an O vacancy with added NH near the interface of amorphous Al2O3 on amorphous SiO2 (1.2 Å into the amorphous Al2O3 from interface 1) was studied in DFT-r2SCAN (remark: one site in one model; a metastable level in HSE06; the glass itself may hold the carrier; the passivant doesn't stay bonded at the defect; the same calculation in HSE06 missed its lab check), where its (+2/+1) charge transition level above the a-Al₂O₃ VBM equals 0.32 eV and its (+1/0) charge transition level above the a-Al₂O₃ VBM equals 0.42 eV.